Q: What does r2SCAN ΔSCF on r2SCAN+rVV10 geometries give for an F atom (bonded to Si of the surface) of reacted TaF5 (split into F4Ta (on Si) and F (on Si)) on NiSi(010) (clean surface, Pnma indexing, b = shortest axis) (at a coverage of 0.89/nm²) (remark: not checked against measurements; the thin slab distorts; the surface is metastable, as it has a lower form; other products may be lower)?
A: The ΔEB(F 1s) + Φ(adsorbate-free surface), relative to the average over 5 F bonded to Ta in gaseous TaF₅ is -3.24 eV, the initial-state part of the F 1s shift (relative to F bonded to Ta in gaseous TaF5, a mean over 5 such atoms, after adding the adsorbate-free surface's work function) is -0.81 eV and the final-state (screening) part of the F 1s shift (relative to F bonded to Ta in gaseous TaF5, a mean over 5 such atoms, after adding the adsorbate-free surface's work function) is -2.43 eV.

Q: What does r2SCAN ΔSCF on r2SCAN+rVV10 geometries give for an F atom (bonded to H, and to Al of the surface) of intact adsorbed HF on (0001)-oriented AlN with three-quarters of a monolayer of fluorine atoms, referenced to the topmost aluminum layer (at a coverage of 1.00/nm²) (remark: not checked against measurements; the slab has an unscreened polarization field; partly dissociated, with a bond stretched by over 18%; a bond of the surface opens)?
A: The EB(F 1s) − EB(F 1s, F bonded to H in HF gas) is -1.31 eV, the F 1s CLS in the initial-state approximation, relative to F bonded to H in isolated HF molecules is 1.54 eV and the final-state contribution to the F 1s core-level shift relative to F bonded to H in gas-phase HF is -2.85 eV.

Task: estimate the r2SCAN ΔSCF result for the F_{O}–Cl_{O} center in alpha-Al₂O₃ (R-3c) (charge -2, atom: F with 3 Al at 1.78 to 2.25 Å and 2 O at 2.09 to 2.17 Å, part of the defect) (remark: such values missed their lab check, which had only other elements).
Answer: F 1s core-level shift with respect to F_O in the +1 charge state -4.13 eV, initial-state term of ΔEB(F 1s) (reference: F on the O site, defect charge +1) -4.13 eV and final-state contribution to the F 1s core-level shift relative to F on the O site in charge state +1 0.00 eV

Task: estimate the PBEsol ΔSCF on r2SCAN geometries result for F on O's site next to In on Ga's site in beta-Ga2O3 (C2/m) (charge +1, on the Ga site with 6 O at 1.94 to 2.07 Å and the O site with 3 Ga at 1.84 to 1.94 Å, atom: F with 2 Ga at 1.93 to 2.19 Å and 1 In at 2.23 Å, part of the defect) (remark: such values missed their lab check, which had only other elements).
Answer: F 1s core-level shift with respect to F_O in the +1 charge state 0.10 eV

Task: estimate the HSE06 ΔSCF on r2SCAN+rVV10 geometries result for an F atom (bonded to B; one of 2 alike) of intact adsorbed BF3 on pristine GaN(10-10) (at a coverage of 1.01/nm²) (remark: not checked against measurements; partly dissociated, with a bond stretched by over 18%).
Answer: EB(F 1s) − EB(F 1s, F bonded to B in BF₃ gas) -4.40 eV

Q: What does r2SCAN ΔSCF on r2SCAN+rVV10 geometries give for an F atom (bonded to Hf of the surface) of reacted ClF3 (split into ClF2 (on Hf) and F (on Hf)) on amorphous HfO2 with 6.7 F per nm² (coverage 0.84 per nm²) (remark: not checked against measurements; one small patch, and a learned potential made the glass; the surface is metastable, as it has a lower form; other products may be lower)?
A: The F 1s chemical shift referenced to gas-phase ClF₃, mean of 3 F bonded to Cl is -3.41 eV, the ΔEIS(F 1s) relative to F bonded to Cl in gaseous ClF₃, averaged over 3 such F atoms is -1.86 eV and the final-state (screening) contribution to the F 1s binding-energy shift relative to F bonded to Cl in gaseous ClF₃, averaged over 3 such atoms is -1.55 eV.

Task: estimate the PBEsol ΔSCF on r2SCAN+rVV10 geometries result for an F atom (in F3S; bonded to S; F-S 1.60 Å) of reacted SF6 (split into F3S (on Ge), F (on Ge) and 2 × F (on Si)) on bare Si0.5Ge0.5(100), with buckled dimers (p(2×2)) (coverage 0.82 per nm²) (remark: not checked against measurements; one random arrangement of the alloy; other products may be lower; less sure, as electrons probably drifted into a level that the hole pulls down).
Answer: EB(F 1s) − EB(F 1s, F bonded to S in SF₆ gas) -3.88 eV

Task: estimate the PBEsol ΔSCF on r2SCAN+rVV10 geometries result for an F atom (bonded to W) of intact adsorbed WF6 on bare, distorted (100) surface of cubic TaN (at a coverage of 0.65/nm²) (remark: not checked against measurements; the thin slab distorts; the surface is metastable, as it has a lower form; a lower magnetic state wasn't used; the slab is probably too thin, so it may be 0.4 eV off; a bond of the surface opens).
Answer: F 1s binding energy shift relative to F bonded to W in gas-phase WF₆ (work function of the adsorbate-free surface added) -6.28 eV

Task: estimate the RPBE ΔSCF on r2SCAN+rVV10 geometries result for an F atom (bonded to P; one of 3 alike) of intact adsorbed PF3 on bare Cu(111) (coverage 1.14 per nm²) (remark: not checked against measurements).
Answer: F 1s binding energy shift relative to F bonded to P in gas-phase PF₃ (work function of the adsorbate-free surface added) -2.27 eV

Q: What does PBEsol ΔSCF on r2SCAN geometries give for the Fᵢ–As_{Si} center in 4H-SiC (P6₃mc) (4H polytype, charge 0, on the Si site with 4 C at 1.88 to 1.89 Å, atom: F with 3 Si at 1.87 to 1.90 Å and 6 C at 2.26 to 2.31 Å, part of the defect) (remark: such values missed their lab check, which had only other elements)?
A: The F 1s core-level shift with respect to F_C in the +1 charge state is -2.19 eV.

Q: What does HSE06 ΔSCF on r2SCAN+rVV10 geometries give for an F atom (in F4Mo; bonded to Mo) of the adsorbed product of the step O-H* + O-MoF5* → (O)2MoF4* + HF (earlier: MoF6 binds at O-H and loses F as HF) on amorphous InGaZnO₄ with 6.9 OH groups/nm² (at a coverage of 0.86/nm²) (remark: not checked against measurements; one small patch, and a learned potential made the glass; the surface is metastable, as it has a lower form; the product may have lower forms)?
A: The EB(F 1s) − EB(F 1s, F bonded to Mo in MoF₆ gas) is -2.63 eV.

Q: What does r2SCAN ΔSCF give for the Fᵢ–S_{Ge} center in Ge (at the measured lattice, charge -1, atom: F with 2 Ge at 1.85 to 2.39 Å, part of the defect) (remark: such values missed their lab check, which had only other elements; one k-point can split like atoms by about 0.3 eV)?
A: The F 1s core-level binding energy shift relative to interstitial F in charge state -1 is 1.50 eV, the F 1s initial-state CLS vs. F_i (q = -1) is 1.26 eV and the final-state screening term in ΔEB(F 1s) relative to F_i(q = -1) is 0.24 eV.